Calculated properties

Na2Cu2(P2O7)F2 (C2/c)
functional: r2SCAN
net spin moment: 0.00 μB per atom